Simulation summary

formula & space group & system & functional & remark & result \\
\hline
amorphous In-Ga oxide (In:Ga = 1:2) & - & O atom (of those within 4 Å) whose 1s level changes most at an O vacancy (charge +2) & LAK ΔSCF on r²SCAN geometries & not checked against measurements; a learned potential made the glass; without the cell's charged background, about 0.2 eV higher per unit of positive charge; some sites include a lasting rearrangement of the glass & core-level O 1s binding-energy shift (relative to its element's mean in the defect-free film, mean over the 16 sites where it's bonded to 1 In and 2 Ga) 0.36 eV \\
polar orthorhombic (Pca21) HfO2 with Ho on 6.25% of the cation sites and compensating vacancies on 1.56% of the O sites & - & stress-free, one quasi-random Hf30Ho2O63 cell, uniform polarization reversal with the polar and spacer layers swapping roles & GGA-PBEsol & not checked against measurements & energy of the reversed state relative to the start, with the dopants left in place 16.3 meV per formula unit; spontaneous polarization (half the charge switched along c) 49.3 μC/cm² \\
diffusion of Ag along the coincidence interface between Rh(111) and Ti-terminated TiN(111) & - & matched at 16:13 surface cells, rotated by 13.9°, TiN strained by -0.4% and -0.4% & RPBE & the same calculation in r2SCAN missed its lab check; an idealized interface; metastable, as the host can rebuild around the defect & energy of the pair of substitutional Ag and a vacancy on Rh sites above the most stable state of Ag there 1.23 eV \\
Mg3CdTe4 & P-43m & Au on Mg's site, an ordered alloy & DD-RSH-CAM & this method missed its lab check & lowest stable charge -1 e \\
osmium (Os) & P63/mmc, #194 & unsupported 1.08-nm-thick nanosheet with (0001) faces, made, 5 atomic layers, with 7.7 N atoms/nm² adsorbed in an ordered layer on the top face & PBEsol + non-self-consistent spin-orbit coupling on rescaled r²SCAN geometries & - & density of states at the Fermi level (per atom of the conductor) 0.838 states/(eV atom) \\
wurtzite GaN & P63mc & Mg on Ga's site next to Mn on Ga's site, charge 0, spin 3/2, about Cs symmetry, nucleus: Ga with 4 N at 1.94 to 1.95 Å, 3.22 Å from the atom with the most spin, mean of 2 alike & DD-PBE0 on HSE06 geometries & the isotropic part lacks core polarization & isotropic ⁶⁹Ga hyperfine coupling a 19.8 MHz; axial ⁶⁹Ga hyperfine coupling b (A∥ = a + 2b) 1.68 MHz \\
wurtzite aluminum nitride & - & pair made of Al-site Zn and an Al monovacancy (Zn_Al–V_Al), net spin 3 μB at charge +1 and 2 μB at charge 0 & HISS & the same atoms are lower as another defect; the spin is unsure; may be a broken-symmetry spin state; such barriers missed their lab check, and real ones can be far lower & Marcus capture barrier (hole capture at charge 0) 0.00 eV \\
the reactant complex of the gas-phase protolysis WBr5 + (CH3)2NNH2 → W(CH3N(CH3)NH)Br4 + HBr & - & doublet & ωB97M-V//ωB97X-D3(BJ) & not checked against measurements; strong spin-orbit coupling is left out & enthalpy at 298 K relative to the separated reactants -118.9 kJ/mol \\